Simulation summary

crystal  symmetry  system  theory  remark  closest phosphorus–arsenic distance, charge state +1 [Å]
GeAsSe  Pnna  P interstitial  r²SCAN+rVV10  the guest may have taken a host atom's site  2.35